DFT results

ZrMoSe2Te2 (space group Cm), sheet, 2 layers by PBE+D3(BJ) -> avg. NN distance r_NN 2.655 Å, thickness d from the bottommost to the topmost atom 11.19 Å, average interlayer spacing 7.097 Å
Zn4SSe2Te (space group #156), (11-20) surface plane, 6.0 Å film by PBEsol -> surface energy σ 0.3 J m⁻²
ilmenite-type LiTaO3 (space group R-3) by MACE-MPA-0+D3(BJ) (machine-learned potential) -> formation energy per atom -2.9 eV/atom; vs measured: LiTaO3 (hexagonal, R3c): formation enthalpy = -1419.2 kJ/mol (298 K)
TiMoN2 (space group #194), W on the Mo site, 1 in 8 by PBE -> length of lattice vector a 2.862 Å, unit cell dimension c 11.19 Å, average distance from the impurity site to the 6 nearest atoms 2.171 Å, ΔV/V (per-atom volumes) 0.100 %
TiNiSi2 (space group #123), neutral Si on the Ni site, 32-atom cell, from the pure elements by PET-OMat-S (machine-learned potential) -> defect formation energy 1.1 eV
LuPd3 (space group Pm-3m), neutral Lu-on-Pd antisite, 32-atom cell, Lu-rich by r2SCAN (remark: doubtful) -> defect formation energy -1.5 eV
beta-Ga2O3 (space group C2/m), (001) surface, 11.3 Å film by revPBE -> calculated bandgap 1.2 eV; vs measured: bulk Ga2O3 (β, C2/m): optical gap = 4.7 eV (single crystal, (001) face, UV transmission)
Mg2CdO3 (space group C2/m) by PBEsol -> V/N 11 Å³/atom